Within r2SCAN, Y11Rh4Zn9 in Cmmm, orthorhombic is found to have a field gradient Vzz (Rh) of 7.39 ×10²¹ V/m² and a field gradient's asymmetry (Rh) of 0.85. (NH4)2NaRh(NO2)6 in Fm-3, cubic was studied in r2SCAN, where its field gradient Vzz (Na) equals 0.00 ×10²¹ V/m², its field gradient Vzz (Rh) equals 0.00 ×10²¹ V/m², its field gradient Vzz (H) equals 3.28 ×10²¹ V/m², its field gradient's asymmetry (H) equals 0.00, its quadrupole coupling size (H) equals 0.226 MHz and its highest NQR line (H) equals 0.170 MHz.